ZnCd4STe4 (space group R3m, #160) by Stillinger-Weber (force field) (remark: without LO-TO splitting) → highest phonon wavenumber at q = 0 (without LO–TO splitting) 336 1/cm